First-principles data

| formula | symmetry | system | functional | remark | result |
|---|---|---|---|---|---|
| Zr3C2O | C2/m | - | HSE | - | computed band gap 0.00 eV |
| Sc6PtSe2 | P-62m | (10-10) surface, 19.4 Å film | MS-B86bl | doubtful: it includes the strain energy of another functional's geometry | surface energy 0.67 J/m² |
| IrCu | C2/m | (100) surface, 10.7 Å film | r²SCAN+SOC | - | work function 5.18 eV |
| RuIr3 | P63/mmc | Ni at the Ir position (NiIr), 1/18 substitution | GGA-PBEsol | - | density of states within about 0.4 eV of the Fermi level 1.111 states/eV per atom |
| Bi2Sb2S3Te3 | P2/m | 2D sheet, 1L | rVV10 | - | formation energy -0.20 eV per atom |
| KInH(11-20) slab | R-3m | 5.1 Å thick | r²SCAN | - | ionization potential 2.73 eV |
| Ta4Mo3(100) slab | C2/m | 10.1 Å thick | HSE | - | work function 4.11 eV |
| Sc3InAl2N6 | C2/m | neutral In on the Sc site (InSc) (site 2 of 2), 36-atom supercell, elemental reference states | HSE | doubtful: it includes the strain energy of another functional's geometry | formation energy 5.04 eV |
| Ru4PdSi5 | P4/mmm | - | WC | doubtful: it includes the strain energy of another functional's geometry | formation energy -0.58 eV per atom |
| BaYMn4P4 | P4/mmm | Sb at the P position (SbP) (4-fold site), 1/16 substitution | PET-OMat-S (machine-learned potential) | - | substitution energy 1.64 eV |
| Ti5VC3 | Cmmm | neutral vacancy on the Ti sublattice (v(Ti)) (site 3 of 4), 36-atom supercell, elemental reference states | r²SCAN | - | formation energy 4.89 eV |
| CdZn4O5 | I-4m2 | Ga substituting for Cd, 1 in 5 | GGA-PBEsol | - | substitution energy -1.81 eV |